Computed values

r2SCAN meta-GGA run on umangite (Cu3Se2) finished: theoretical bandgap = 0.0 eV
r2SCAN+rVV10 run on YCI [#12] finished: density ρ = 5.13 g/cm³, energy relative to competing phases = -16 meV/atom, cohesive energy per atom = 5.55 eV atom⁻¹, electronic DOS g(E_F) = 0.33 per eV per atom